Simulation summary

Calculations on a neutral silver antisite on the aluminum site (AgAl) (next to 3 Ag and 9 Al) in AgAl<sub>6</sub> (C2/m) (cell size N<sub>atoms</sub> = 28) with DFT (PBEsol) yield a near-Fermi-level density of states (DOS, window half-width ≈ 0.4 eV) of 0.410 states/eV per atom.

Calculations on Ru11Pt (Pmm2) with r2SCAN meta-GGA yield a near-Fermi-level density of states (DOS, window half-width ≈ 0.4 eV) of 0.869 states/eV per atom.

With DFT (PBE), we obtain for Pt<sub>3</sub>PdGe<sub>2</sub>Si<sub>2</sub> (Pm) a near-Fermi-level density of states (DOS, window half-width ≈ 0.4 eV) of 0.269 states/eV per atom.

With PBE+D3(BJ), we obtain for phosphorus substituting for sulfur (PS) (next to 2 Hf and 1 Ti) in ordered Hf<sub>0.5</sub>Ti<sub>0.5</sub>SSe (Pm) (sublattice concentration 1/8) a near-Fermi-level density of states (DOS, window half-width ≈ 0.4 eV) of 0.221 states/eV per atom.

Calculations on a neutral interstitial oxygen atom (O<sub>i</sub>) in Zr<sub>2</sub>Ga (I4/mcm) (cell size N<sub>atoms</sub> = 24) with DFT (PBE) yield a near-Fermi-level density of states (DOS, window half-width ≈ 0.4 eV) of 0.858 states/eV per atom.

With optB88-vdW, we obtain for scandium substituting for zirconium (ScZr) in cubic CoZrF<sub>6</sub> (sublattice concentration 1/4) a near-Fermi-level density of states (DOS, window half-width ≈ 0.4 eV) of 0.499 states/eV per atom, a spin polarisation in the vicinity of the Fermi level of -99.99 %, a total spin moment per cell of 13 Bohr magnetons and a max. atomic spin moment m<sub>s</sub> of 2.851 Bohr magnetons.

Calculations on titanium substituting for tantalum (TiTa) (site 2 of 2) in ZrTa<sub>4</sub>C<sub>5</sub> (C2/m) (sublattice concentration 1/12) with optB86b-vdW yield a near-Fermi-level density of states (DOS, window half-width ≈ 0.4 eV) of 0.294 states/eV per atom.

With DFT (PBE), we obtain for LaYSe<sub>2</sub> (P4/mmm) a near-Fermi-level density of states (DOS, window half-width ≈ 0.4 eV) of 0.503 states/eV per atom.

Calculations on chlorine substituting for sulfur (ClS) (site 3 of 4) in W<sub>2</sub>NbS<sub>4</sub>Se<sub>2</sub> (Cm) (doped with 8.33% chlorine) with DFT-LDA yield a near-Fermi-level density of states (DOS, window half-width ≈ 0.4 eV) of 0.228 states/eV per atom.

Calculations on zinc substituting for indium (ZnIn) (3-fold site) in In<sub>2</sub>CTe (R3m) (doped with 7.14% zinc) with DFT (PBE) yield a near-Fermi-level density of states (DOS, window half-width ≈ 0.4 eV) of 0.134 states/eV per atom.

With DFT-LDA, we obtain for a neutral Sn-on-Mg antisite (site 1 of 7) in Mg14SnSb (Amm2) (32-atom cell) (remark: doubtful) a near-Fermi-level density of states (DOS, window half-width ≈ 0.4 eV) of 0.404 states/eV per atom.

With PBE+D3(BJ), we obtain for a neutral copper vacancy defect (VCu) in CuSn<sub>3</sub>O<sub>4</sub> (Pmm2) (cell size N<sub>atoms</sub> = 32) a near-Fermi-level density of states (DOS, window half-width ≈ 0.4 eV) of 0.245 states/eV per atom.

Calculations on germanium substituting for arsenic (GeAs) in PtAs (P6<sub>3</sub>/mmc) (doped with 25% germanium) with r2SCAN meta-GGA yield a near-Fermi-level density of states (DOS, window half-width ≈ 0.4 eV) of 0.421 states/eV per atom.

With PBE+D3(BJ), we obtain for sulfur substituting for phosphorus (SP) in Al<sub>2</sub>NP (R-3m) (sublattice concentration 1/7) a near-Fermi-level density of states (DOS, window half-width ≈ 0.4 eV) of 0.186 states/eV per atom.

With WC, we obtain for In substituting for Si (next to 5 Ge, 1 Mo and 4 W) in MoW3Ge4Si4 (I4mm) (25% In) a near-Fermi-level density of states (DOS, window half-width ≈ 0.4 eV) of 0.269 states/eV per atom.

Calculations on carbon substituting for nitrogen (CN) in TaN (P-3m1) (biaxial ε<sub>∥</sub> = -1.5% on (0001), doping level 1/18) with r2SCAN meta-GGA yield a near-Fermi-level density of states (DOS, window half-width ≈ 0.4 eV) of 0.208 states/eV per atom.

With RPBE, we obtain for a neutral tungsten vacancy defect (VW) in δ-WN (cell size N<sub>atoms</sub> = 36) a near-Fermi-level density of states (DOS, window half-width ≈ 0.4 eV) of 0.418 states/eV per atom.

Calculations on W<sub>4</sub>Mo<sub>3</sub>N<sub>7</sub> (P-6m2) with DFT (PBEsol) yield a near-Fermi-level density of states (DOS, window half-width ≈ 0.4 eV) of 0.532 states/eV per atom.

Calculations on TaWS2Se2 (P-6m2) with r2SCAN meta-GGA (remark: doubtful) yield a near-Fermi-level density of states (DOS, window half-width ≈ 0.4 eV) of 0.364 states/eV per atom.

Calculations on Ag<sub>5</sub>In<sub>3</sub> (P-3m1) with DFT (PBE) yield a near-Fermi-level density of states (DOS, window half-width ≈ 0.4 eV) of 0.325 states/eV per atom.

With SCAN, we obtain for a 2D sheet of ReSSe a near-Fermi-level density of states (DOS, window half-width ≈ 0.4 eV) of 0.557 states/eV per atom.

With DFT (PBEsol), we obtain for a neutral niobium vacancy defect (VNb) in HfTaNbN<sub>3</sub> (P2<sub>1</sub>/m) (cell size N<sub>atoms</sub> = 24) a near-Fermi-level density of states (DOS, window half-width ≈ 0.4 eV) of 0.280 states/eV per atom.

With DFT-LDA, we obtain for HgGeSb<sub>2</sub> (R3m) a near-Fermi-level density of states (DOS, window half-width ≈ 0.4 eV) of 0.352 states/eV per atom.

With r2SCAN+D3(BJ)-ATM, we obtain for a neutral interstitial hydrogen atom (H<sub>i</sub>) in NaPt<sub>3</sub>B (P6/mmm) (cell size N<sub>atoms</sub> = 30) a near-Fermi-level density of states (DOS, window half-width ≈ 0.4 eV) of 0.262 states/eV per atom.

Calculations on gold substituting for palladium (AuPd) in cubic PdSe<sub>2</sub> (sublattice concentration 1/8) with PW91 yield a near-Fermi-level density of states (DOS, window half-width ≈ 0.4 eV) of 0.549 states/eV per atom.

With LAK, we obtain for a neutral phosphorus antisite on the niobium site (PNb) in TaNb<sub>2</sub>P<sub>3</sub> (P-6m2) (cell size N<sub>atoms</sub> = 24) a near-Fermi-level density of states (DOS, window half-width ≈ 0.4 eV) of 0.325 states/eV per atom.

With DFT (PBE), we obtain for phosphorus substituting for selenium (PSe) (site 1 of 2) in ordered PtS<sub>0.5</sub>SeTe<sub>0.5</sub> (Pm) (sublattice concentration 1/8) a near-Fermi-level density of states (DOS, window half-width ≈ 0.4 eV) of 0.287 states/eV per atom.

With DFT (PBE), we obtain for InGaNAs (R3m) a near-Fermi-level density of states (DOS, window half-width ≈ 0.4 eV) of 0.277 states/eV per atom.

With DFT-LDA, we obtain for a neutral native nitrogen interstitial (N<sub>i</sub>) in Ga<sub>3</sub>Al<sub>3</sub>N<sub>5</sub>P (P3m1) (cell size N<sub>atoms</sub> = 36) a near-Fermi-level density of states (DOS, window half-width ≈ 0.4 eV) of 0.082 states/eV per atom.

With r2SCAN meta-GGA, we obtain for a neutral nitrogen vacancy defect (VN) in HfNbCN (P-6m2) (cell size N<sub>atoms</sub> = 32) a near-Fermi-level density of states (DOS, window half-width ≈ 0.4 eV) of 0.241 states/eV per atom.

Calculations on a neutral Cl vacancy in ZrCl3 (P63/mcm) (24-atom cell) with rev-vdW-DF2 (remark: doubtful) yield a near-Fermi-level density of states (DOS, window half-width ≈ 0.4 eV) of 0.735 states/eV per atom.

With DFT-LDA, we obtain for fluorine substituting for oxygen (FO) (next to 2 Hf and 1 Nb) in TiHf<sub>2</sub>NbO<sub>8</sub> (C2/m) (doped with 3.12% fluorine) (remark: doubtful) a near-Fermi-level density of states (DOS, window half-width ≈ 0.4 eV) of 0.401 states/eV per atom.